We ran r2SCAN+rVV10 on a surface O atom (bonded to Si, and to Hf of the adsorbate; 0.3 Å below the adsorbate-free surface's top heavy atom) beside the adsorbed product of the step O-HfCl3* + tBuOH → O-HfCl2(OtBu)* + HCl (earlier: HfCl4 binds at O-H and loses Cl as HCl) on α-cristobalite SiO2(101) with 4.9 single silanols per nm² (coverage 0.61 per nm²) (remark: the product may have lower forms) and found that its bond length O-Si is 1.61 Å and its bond length O-Hf (to the adsorbate) is 1.93 Å.